Computed values

Compound	Case	Method	Remark	E_B(In 3d) − ⟨E_B(In 3d, defect-free film)⟩ [eV]
amorphous InGaZnO4	In atom (neighbours O at 2.10, 2.11, 2.12, 2.14, 2.15 and 2.51 Å; nearest metal Zn at 3.09 Å; 3.1 Å from the defect) at interstitial H (charge +1; as a hydroxyl; nearest metals In at 2.5 Å, In at 2.7 Å, Ga at 2.7 Å, Ga at 2.9 Å and In at 3.1 Å)	r2SCAN ΔSCF	not checked against measurements; a learned potential made the glass; without the cell's charged background, about 0.2 eV higher per unit of positive charge	0.04